[HSE06] SiO2 on Si(111), O atom (bonded to 2 Si at 1.64 to 1.67 Å with an angle of 139°; 0.6 Å into the amorphous SiO2 from the interface) in a stack (remark: one small model of the interface): ground-state intrinsic atomic orbital charge q_IAO of O = -0.90 e